Compound & Symmetry & System & Functional & Remark & E_form [eV] \\
\hline
kagome potassium vanadium antimonide & - & neutral v_Sb (3-fold site), 27-atom supercell, referenced to the pure elements & r2SCAN & - & 0.80 \\
Ba2Pt4NiGe3 & P-4m2 & neutral Ni-on-Ge antisite (4-fold site), 30-atom cell, from the pure elements & LDA & doubtful: it includes the strain energy of another functional's geometry & 1.77 \\
monoclinic AsBiRh2 & P21/c & neutral V_Bi, 32-atom supercell, referenced to the pure elements & BEEF-vdW & doubtful: it includes the strain energy of another functional's geometry & 1.60 \\
Co3CuAl4 & P4/mmm & neutral Al vacancy (13-fold site), 32-atom cell, from the pure elements & LAK & doubtful: it includes the strain energy of another functional's geometry & 2.13 \\